DFT results

With GGA-PBEsol, we obtain for the calcium rhodium silicide Ca$_{2}$RhSi in Amm2 a polycrystalline Poisson's ratio ν (Hill average) of 0.308, an aggregate compressional wave velocity V$_{P}$ of 4.619 km s⁻¹, a polycrystalline transverse sound velocity of 2.431 km s⁻¹ and a θ$_{D}$ from elastic constants of 282.8 K.